cubic NbPdCu₄ [F4̄3m, #216]; DFT (r2SCAN); λ_dip (reflectance) 490 nm; reflectance at the dip 50 %
tetragonal ScMg₂In₅ [I4/mmm, #139]; DFT (r2SCAN); λ_dip (reflectance) 430 nm; reflectance at the dip 71 %
cubic BaPt₄Ge₁₂ [Im3̄, #204]; DFT (r2SCAN); λ_dip (reflectance) 610 nm; reflectance at the dip 43 %
PdAuZnIn [F-43m]; DFT (r2SCAN); λ_dip (reflectance) 590 nm; reflectance at the dip 41 %
Ag6Au5Zn [C2/m]; DFT (r2SCAN); λ_dip (reflectance) 420 nm; reflectance at the dip 30 %
Y3MgRhIr2Sn2 [Amm2]; DFT (r2SCAN); λ_dip (reflectance) 600 nm; reflectance at the dip 46 %
rhombohedral Co₂NiAl₄ [R3̄m, #166]; DFT (r2SCAN); λ_dip (reflectance) 400 nm; reflectance at the dip 31 %
rhombohedral Y₃Pt₈Au [R3m, #160]; DFT (r2SCAN); λ_dip (reflectance) 660 nm; reflectance at the dip 52 %
hexagonal ScNbC₂ [P6₃/mmc, #194]; DFT (r2SCAN); λ_dip (reflectance) 570 nm; reflectance at the dip 44 %
tetragonal ordered Mg₀.₇₅Zn₀.₂₅Pt₃ [P4/mmm, #123]; DFT (r2SCAN); λ_dip (reflectance) 610 nm; reflectance at the dip 62 %
ScHf2AuN [P4/mmm]; DFT (r2SCAN); λ_dip (reflectance) 660 nm; reflectance at the dip 45 %
hexagonal MgPtGa [P6₃/mmc, #194]; DFT (r2SCAN); λ_dip (reflectance) 440 nm; reflectance at the dip 40 %
CsCo2P2 [I4/mmm]; DFT (r2SCAN); λ_dip (reflectance) 400 nm; reflectance at the dip 30 %
rhombohedral ScZr₃Ni₈ [R3m, #160]; DFT (r2SCAN); λ_dip (reflectance) 450 nm; reflectance at the dip 53 %
tetragonal Sc₃Si₂ [P4/mbm, #127]; DFT (r2SCAN); λ_dip (reflectance) 740 nm; reflectance at the dip 43 %
hexagonal Y₃RhGa₃Si₂ [P6̄2m, #189]; DFT (r2SCAN); λ_dip (reflectance) 540 nm; reflectance at the dip 47 %